DFT-r2SCAN gives amorphous SiAlScTiOxNy (Si:Al:Sc:Ti = 43:34:16:7, O:N = 84:16) (remark: a learned potential made the glass) a calculated bandgap with tail states of 2.871 eV.